Calculated properties

G0W0@ωB97X-D3(BJ)//ωB97X-D3(BJ) gives gaseous FeCpH (name: (cyclopentadienyl)hydridoiron) (remark: not checked against measurements) an ionisation energy of occupied level 7, counted from the highest, degenerate levels grouped of 12.0 eV, an ionisation energy of occupied level 8, counted from the highest, degenerate levels grouped of 12.5 eV, an ionisation energy of occupied level 9, counted from the highest, degenerate levels grouped of 13.5 eV, an ionisation energy of occupied level 10, counted from the highest, degenerate levels grouped of 13.5 eV, an ionisation energy of occupied level 11, counted from the highest, degenerate levels grouped of 13.9 eV and an ionisation energy of occupied level 12, counted from the highest, degenerate levels grouped of 14.1 eV.